Computed values

With a dielectric-dependent hybrid with spin–orbit coupling, we obtain for the interface of SrZrO3 with KTaO3 (substrate: KTaO3(001)) a valence band step from the second layer to the first layer of -0.212 eV, a calculated band gap of the first layer of 5.897 eV and a calculated band gap of the second layer of 3.775 eV.